Calculated properties

Calculations on CaCu4Sr in Imm2, #44 with GGA-PBEsol yield a bulk elastic modulus of 60 GPa. With r2SCAN meta-GGA, we obtain for Au4Cu5Si in Cmmm, #65 a bulk elastic modulus of 158 GPa. Calculations on CuInS3Zr in Cmcm, #63 with r2SCANh yield a theoretical band gap of 1.24 eV. With r2SCAN meta-GGA, we obtain for a H interstitial defect (H_{i}) in beta-triberyllium dinitride a binding energy of a single interstitial H atom of -3.58 eV, a ΔV_rel(H_i) of 2.5 Å³ and a net cell magnetic moment change ΔM for one added H atom of 1 Bohr magnetons. Calculations on As6Pt9Si2(1 1 1) surface in Fm-3m, #225 with r2SCAN+rVV10 yield a work function φ of 4.67 eV. With r2SCAN+U+rVV10, we obtain for AsCo2O6Ta in R-3, #148 a G-modulus of 34 GPa and a Young's modulus E of 87 GPa. Calculations on F6KLaOTi in P21, #4 with HSE06 hybrid DFT yield a theoretical Eg (direct) of 5.69 eV and a theoretical band gap including spin-orbit coupling of 5.68 eV. Experiment gives BaGe2 (orthorhombic, Pnma) a band gap of 1.0 eV. With HSE06 hybrid DFT, we obtain for BaGe2 in P4332 a theoretical Eg (direct) of 0.55 eV and a theoretical band gap including spin-orbit coupling of 0.44 eV.